DFT results

CoMnAlO4 [P4122] by r2SCAN+U -> magnetic moment 0.14 Bohr magnetons per atom